Q: What does HSE06 on r2SCAN geometries give for a Zn atom (bonded to 5 O; 3.77 Å from the defect) at interstitial H (charge -1; as H on metal; nearest metals Ga at 1.7 Å, Zn at 1.8 Å, Zn at 2.3 Å, Ga at 2.4 Å and Ga at 3.5 Å) in amorphous mixed oxide of indium, gallium and zinc in the atomic proportions 1:1:2 (remark: such values missed their lab check; a learned potential made the glass; usually not the lowest form at this charge)?
A: The quadrupole coupling C_Q of ⁶⁷Zn is 25.0 MHz.

Q: What does LAK on r2SCAN geometries give for a Zn atom (neighbours O at 1.91, 1.98 and 2.00 Å; H at 1.67 Å; nearest metal Zn at 2.86 Å; 1.67 Å from the defect) at an O vacancy holding one H (charge -1; as H on metal; the missing O was bonded to 1 In and 2 Zn; nearest metals Zn at 1.8 Å, In at 1.9 Å, Zn at 1.9 Å, In at 3.1 Å and Ga at 3.5 Å) in amorphous In-Ga-Zn oxide (In:Ga:Zn = 3:1:2) (remark: such values missed their lab check; a learned potential made the glass; it may ionize in a larger cell; metals trap two of the electrons, and in HSE06 such forms are almost never as stable as charge +1)?
A: The quadrupole coupling C_Q of ⁶⁷Zn is 26.7 MHz and the field-gradient asymmetry η is 0.57.

Task: estimate the LAK on r2SCAN geometries result for a Zn atom (bonded to 4 O; 2.82 Å from the defect) at an O vacancy with one H 2.3 Å away (charge -1; as H on metal; the missing O was bonded to 1 In and 4 Zn; the metals nearest to the vacant site are Zn at 1.5 Å, Zn at 1.7 Å, Zn at 2.0 Å, Zn at 2.4 Å and In at 2.4 Å) in amorphous In-Zn mixed oxide with a molar In-to-Zn ratio of 1:5 (remark: such values missed their lab check; a learned potential made the glass; it may ionize in a larger cell; metals trap two of the electrons, and in HSE06 such forms are almost never as stable as charge +1).
Answer: quadrupole coupling C_Q of ⁶⁷Zn -9.4 MHz

Q: What does HSE06 on r2SCAN geometries give for a Zn atom (bonded to 4 O; 3.75 Å from the defect) at an O vacancy (charge 0; the missing O was bonded to 3 In and 1 Zn; nearest metals In at 1.7 Å, Zn at 1.9 Å, In at 2.5 Å, In at 2.6 Å and In at 3.2 Å) in amorphous mixed oxide of indium, gallium and zinc in the atomic proportions 2:1:3 (remark: such values missed their lab check; a learned potential made the glass; includes a lasting rearrangement of the glass)?
A: The quadrupole coupling C_Q of ⁶⁷Zn is -23.4 MHz.

Task: estimate the HSE06 on r2SCAN geometries result for a Zn atom (bonded to 4 O; 3.78 Å from the defect) at an O vacancy (charge +2; the missing O was bonded to 3 Ga; nearest metals Ga at 1.8 Å, Ga at 2.2 Å, Ga at 2.5 Å, Zn at 2.9 Å and Zn at 3.8 Å) in amorphous Ga-Zn mixed oxide with a molar Ga-to-Zn ratio of 1:1 (remark: such values missed their lab check; a learned potential made the glass; includes a lasting rearrangement of the glass).
Answer: quadrupole coupling C_Q of ⁶⁷Zn 20.6 MHz

Q: What does r2SCAN give for a Zn atom (bonded to 4 O; to 5 O without the defect; 2.70 Å from the defect) at an O vacancy holding two H (charge 0; as two H on metals; the missing O was bonded to 1 Ga and 3 Zn; nearest metals Ga at 1.8 Å, Zn at 2.0 Å, Zn at 2.7 Å, Zn at 2.8 Å and Zn at 3.1 Å) in amorphous Ga-Zn mixed oxide with a molar Ga-to-Zn ratio of 1:5 (remark: such values missed their lab check; a learned potential made the glass)?
A: The quadrupole coupling C_Q of ⁶⁷Zn is 28.4 MHz and the field-gradient asymmetry η is 0.18.

Task: estimate the r2SCAN result for a Zn atom (bonded to 4 O; 2.21 Å from the defect) at an O vacancy holding one H (charge +1; as H on metal; the missing O was bonded to 1 In, 1 Ga and 1 Zn; nearest metals Ga at 1.9 Å, In at 2.1 Å, Zn at 2.2 Å, Ga at 3.5 Å and Zn at 3.6 Å) in amorphous In-Ga-Zn oxide (In:Ga:Zn = 1:4:1) (remark: such values missed their lab check; a learned potential made the glass).
Answer: quadrupole coupling C_Q of ⁶⁷Zn 27.3 MHz and field-gradient asymmetry η 0.44

Q: What does LAK on r2SCAN geometries give for a Zn atom (bonded to 4 O; 3.95 Å from the defect) at an O vacancy holding two H (charge 0; as two H on metals; the missing O was bonded to 1 Ga and 3 Zn; nearest metals Zn at 2.0 Å, Ga at 2.2 Å, Zn at 2.3 Å, Zn at 2.3 Å and Ga at 3.3 Å) in amorphous Ga-Zn mixed oxide with a molar Ga-to-Zn ratio of 1:2 (remark: such values missed their lab check; a learned potential made the glass; the sign means little, as η is near 1)?
A: The quadrupole coupling C_Q of ⁶⁷Zn is -19.6 MHz.

Q: What does HSE06 on r2SCAN geometries give for a Zn atom (bonded to 3 O; to 4 O without the defect; 1.77 Å from the defect) at an O vacancy (charge 0; the missing O was bonded to 4 Zn; nearest metals Zn at 1.6 Å, Zn at 1.8 Å, Zn at 1.9 Å, Zn at 2.1 Å and Zn at 3.5 Å) in amorphous In-Zn mixed oxide with a molar In-to-Zn ratio of 1:3 (remark: such values missed their lab check; a learned potential made the glass)?
A: The quadrupole coupling C_Q of ⁶⁷Zn is 12.6 MHz.

Task: estimate the HSE06 on r2SCAN geometries result for a Zn atom (bonded to 4 O and 1 H; to 4 O without the defect; 1.96 Å from the defect) at an O vacancy holding one H (charge +1; as H on metal; the missing O was bonded to 2 In, 1 Ga and 1 Zn; nearest metals Ga at 1.9 Å, Zn at 2.1 Å, In at 2.3 Å, In at 2.7 Å and In at 3.2 Å) in amorphous mixed oxide of indium, gallium and zinc in the atomic proportions 3:2:1 (remark: such values missed their lab check; a learned potential made the glass).
Answer: quadrupole coupling C_Q of ⁶⁷Zn 20.9 MHz

Q: What does HSE06 on r2SCAN geometries give for a Zn atom (bonded to 5 O; 2.41 Å from the defect) at interstitial H (charge +1; as a hydroxyl; nearest metals Zn at 2.4 Å, Zn at 2.4 Å, Zn at 2.4 Å, Zn at 2.6 Å and In at 2.7 Å) in amorphous mixed oxide of indium, gallium and zinc in the atomic proportions 1:1:4 (remark: such values missed their lab check; a learned potential made the glass; includes a lasting rearrangement of the glass)?
A: The quadrupole coupling C_Q of ⁶⁷Zn is 14.7 MHz.

Q: What does HSE06 on r2SCAN geometries give for a Zn atom (bonded to 4 O; 3.59 Å from the defect) at an O vacancy holding one H (charge +1; as H on metal; the missing O was bonded to 2 In and 2 Zn; nearest metals Zn at 1.9 Å, In at 2.0 Å, Zn at 2.3 Å, In at 2.4 Å and Zn at 3.3 Å) in amorphous In-Zn mixed oxide with a molar In-to-Zn ratio of 1:2 (remark: such values missed their lab check; a learned potential made the glass)?
A: The quadrupole coupling C_Q of ⁶⁷Zn is -16.3 MHz.

Task: estimate the LAK on r2SCAN geometries result for a Zn atom (bonded to 4 O; 3.48 Å from the defect) at an O vacancy holding one H (charge +1; as H on metal; the missing O was bonded to 3 In and 1 Zn; nearest metals In at 1.8 Å, In at 2.0 Å, Zn at 2.2 Å, In at 2.4 Å and In at 3.4 Å) in amorphous In-Zn mixed oxide with a molar In-to-Zn ratio of 5:1 (remark: such values missed their lab check; a learned potential made the glass; includes a lasting rearrangement of the glass).
Answer: quadrupole coupling C_Q of ⁶⁷Zn -23.9 MHz

Q: What does r2SCAN give for a Zn atom (bonded to 4 O; 3.88 Å from the defect) at an O vacancy with one H 2.2 Å away (charge -1; as H on metal; the missing O was bonded to 3 In and 1 Ga; the metals nearest to the vacant site are Ga at 1.6 Å, In at 2.2 Å, In at 2.5 Å, In at 2.5 Å and Ga at 3.4 Å) in amorphous In-Ga-Zn oxide (In:Ga:Zn = 2:1:2) (remark: such values missed their lab check; a learned potential made the glass; it may ionize in a larger cell; metals trap two of the electrons, and in HSE06 such forms are almost never as stable as charge +1)?
A: The quadrupole coupling C_Q of ⁶⁷Zn is 17.6 MHz and the field-gradient asymmetry η is 0.82.

Task: estimate the LAK on r2SCAN geometries result for a Zn atom (bonded to 5 O; to 4 O without the defect; 2.98 Å from the defect) at an O vacancy with one H 3.7 Å away (charge +1; as H on metal; the missing O was bonded to 3 In and 1 Zn; the metals nearest to the vacant site are Zn at 1.6 Å, In at 2.1 Å, In at 2.6 Å, Zn at 3.0 Å and In at 3.0 Å) in amorphous mixed oxide of indium, gallium and zinc in the atomic proportions 5:1:3 (remark: such values missed their lab check; a learned potential made the glass).
Answer: quadrupole coupling C_Q of ⁶⁷Zn 16.9 MHz

Q: What does LAK on r2SCAN geometries give for a Zn atom (bonded to 4 O; 3.97 Å from the defect) at an O vacancy (charge +2; the missing O was bonded to 1 In and 2 Zn; nearest metals Zn at 2.0 Å, In at 2.1 Å, Zn at 2.4 Å, Zn at 3.4 Å and Zn at 3.4 Å) in amorphous In-Zn mixed oxide with a molar In-to-Zn ratio of 1:1 (remark: such values missed their lab check; a learned potential made the glass; includes a lasting rearrangement of the glass)?
A: The quadrupole coupling C_Q of ⁶⁷Zn is 18.4 MHz.

Q: What does r2SCAN give for a Zn atom (neighbours O at 1.94, 1.96 and 2.05 Å; H at 1.66 Å; nearest metal Ga at 2.91 Å; 1.66 Å from the defect) at an O vacancy holding one H (charge +1; as H on metal; the missing O was bonded to 1 In and 2 Zn; nearest metals Zn at 1.9 Å, In at 1.9 Å, Zn at 1.9 Å, Ga at 3.5 Å and Ga at 3.7 Å) in amorphous mixed oxide of indium, gallium and zinc in the atomic proportions 1:2:1 (remark: such values missed their lab check; a learned potential made the glass; includes a lasting rearrangement of the glass)?
A: The quadrupole coupling C_Q of ⁶⁷Zn is 34.2 MHz and the field-gradient asymmetry η is 0.23.

Q: What does LAK on r2SCAN geometries give for a Zn atom (bonded to 4 O at 1.85 to 2.11 Å) in amorphous In-Ga-Zn oxide (In:Ga:Zn = 1:3:6) (defect-free, quenched sample 6) (remark: such values missed their lab check; a learned potential made the glass; the sign means little, as η is near 1)?
A: The quadrupole coupling C_Q of ⁶⁷Zn is -27.5 MHz.

Task: estimate the LAK on r2SCAN geometries result for a Zn atom (bonded to 4 O; 3.42 Å from the defect) at interstitial H (charge +1; as a hydroxyl; nearest metals Zn at 2.4 Å, Zn at 2.5 Å, In at 2.6 Å, Zn at 2.6 Å and Zn at 3.0 Å) in amorphous In-Zn mixed oxide with a molar In-to-Zn ratio of 2:1 (remark: such values missed their lab check; a learned potential made the glass).
Answer: quadrupole coupling C_Q of ⁶⁷Zn -10.7 MHz

Q: What does HSE06 on r2SCAN geometries give for a Zn atom (bonded to 4 O; to 5 O without the defect; 2.31 Å from the defect) at an O vacancy (charge +2; the missing O was bonded to 2 Ga and 2 Zn; nearest metals Ga at 2.1 Å, Zn at 2.2 Å, Zn at 2.3 Å, Ga at 2.4 Å and In at 3.4 Å) in InGaZnO₄ (amorphous, quench rate = 3 K/ps) (remark: such values missed their lab check; a learned potential made the glass; the sign means little, as η is near 1)?
A: The quadrupole coupling C_Q of ⁶⁷Zn is -17.7 MHz.